Calculated properties

1. HgTl3 (No. 166): r2SCAN+rVV10 volume 27.9 Å3/atom
2. HgPb3 (No. 221): r2SCAN+rVV10 magnetic moment per atom 0.00 μB/atom